Simulation summary

r²SCAN+rVV10 run on Zn2AuSbO6 (space group Pbam) finished: net magnetization = 0.0 μ_B/atom
r²SCAN run on SiB₂₀P₂₀ (space group P1, #1) finished: net magnetization = 0.0 μ_B/atom